Calculated properties

HSE06-D3(BJ)//r2SCAN+rVV10 predicts that the reaction N-SiMe(NMe2)2* + NH3 → N-SiMe(NH2)(NMe2)* + HNMe2 (co-reactant's ligand exchange; following N-H* + SiMe(NMe2)3 → N-SiMe(NMe2)2* + HNMe2; the grafted Si is bonded to one NH of the surface) on (0001) surface of β-Si3N4 covered with NH2 (6.0 nm⁻²) and NH (6.0 nm⁻²) (1.50 nm² supercell) has a calculated band gap of the thin slab before the reaction step (surface states included) of 4.23 eV, an E_HOMO (slab, vs. vacuum, before reaction) of -5.05 eV, a lowest unoccupied energy level of the starting slab with respect to vacuum of -0.82 eV, a calculated band gap E_g of the thin slab with surface states at the transition-state geometry of 4.22 eV, a calculated gap between the highest occupied and lowest unoccupied levels of the reacted thin slab (surface states included, any gaseous product removed) of 4.26 eV and a highest occupied level of the slab relative to the vacuum level after the reaction and removal of any gaseous product of -5.09 eV.